Calculated properties

Pd<sub>4</sub>Cu<sub>3</sub>Ga<sub>2</sub> [P-3m1, #164] by DFT-r2SCAN → electronic DOS in a window of about ±0.2 eV centered on the Fermi energy 0.222 states/eV per atom
(10-10) RbNiBr<sub>3</sub> surface [P6<sub>3</sub>/mmc, #194], 6.3 Å thick film by HISS (remark: not the ground state; doubtful: it includes the strain energy of another functional's geometry) → surface formation energy 0.09 J m-2
TiVN [P3m1, #156] by DFT-HSE06 → calculated VBM–CBM gap 0.00 eV
Bi<sub>4</sub>Se<sub>2</sub>S [R-3m, #166], neutral B<sub>i</sub> center, supercell size: 28 atoms by r2SCAN+D3(BJ) → electronic DOS in a window of about ±0.4 eV centered on the Fermi energy 0.270 states/eV per atom